Simulation summary

Compound; Symmetry; Case; Theory; Calculated band gap [eV]
tetragonal ordered Sn0.25Si0.25Ge0.5; P-4m2; -; HSE06; 0.61
trigonal ordered Sc0.5Ga0.5N; P3m1; lattice parameters set to ScInN2 values; r2SCAN+SOC; 1.83